Calculated properties

According to r²SCAN, an O-vacancy–F complex near the interface of SiO2 on Si0.5Ge0.5(001) at its own relaxed lattice constant (0.0 Å into the amorphous SiO2 from interface 1) (remark: one site in one model; its depth differs with its charge; the same calculation in HSE06 missed its lab check) has a trap energy ET − EV for the +1/-1 transition, with respect to the Si0.5Ge0.5 valence band of 0.28 eV.